First-principles data

Ti2AlN MAX phase, neutral Ti vacancy, 32-atom cell
functional: DFT-PBEsol
mean outward shift of the defect site's first shell of neighbours: 0.066 Å
largest shift of a host atom: 0.076 Å